Computed values

compound & symmetry & system & functional & result \\
\hline
AuCu & P6̄m2 & (112̄0) slab, thickness t = 7.1 Å & r²SCAN & workfunction 4.8 eV \\
antifluorite K₂S & - & (111) slab, thickness t = 8.6 Å & r²SCAN & valence band maximum below the vacuum level 3.3 eV \\